DFT results

Mo2NbTiN4(11-20) slab (P-6m2), film thickness 7.1 Å by r²SCAN -> density of electronic states g(E) within roughly 0.2 eV on either side of the Fermi level 0.510 states/eV per atom
TaFeTe3 (P21/m) by r²SCAN+D3(BJ) -> density of electronic states g(E) within roughly 0.2 eV on either side of the Fermi level 0.508 states/eV per atom, spin polarization near the Fermi level -24.88 %, max. atomic spin moment ms 2.581 μ_B
Ni2IrSc4(0001) slab (R-3m), film thickness 7.2 Å by mBEEF -> density of electronic states g(E) within roughly 0.2 eV on either side of the Fermi level 0.632 states/eV per atom
Zn5Cu4Ag(110) slab (P4/mmm), film thickness 4.0 Å by r²SCAN+D3(BJ)-ATM (remark: doubtful) -> density of electronic states g(E) within roughly 0.2 eV on either side of the Fermi level 0.319 states/eV per atom